{"compound": "bare (100) face of Si0.5Ge0.5 reconstructed into a p(2×2) pattern of tilted dimers", "system": "one impact of a neutral 15 eV Ar atom, incident along the normal, aimed at a point 0.1 Å from the highest Si atom, on a line that passes 0.10 Å from Si 0.9 Å below the top and 1.97 Å from Ge 3.1 Å below the top, slab at 0 K", "method": "r²SCAN molecular dynamics", "remark": "not checked against measurements; not converged with the k-mesh; one trajectory, not a mean", "broken-bond count in the slab among the atoms that remain, after relaxation": 3, "post-relaxation number of new bonds between the remaining slab atoms": 4}